First-principles data

According to r²SCAN+rVV10, Ag3Ru4Te8SBr [P21] has a computed minimum direct band gap of 0.77 eV.

At the r²SCAN+rVV10 level, CuSbTeSe [Pnma] shows a net magnetic moment μ of 0.00 μB per atom.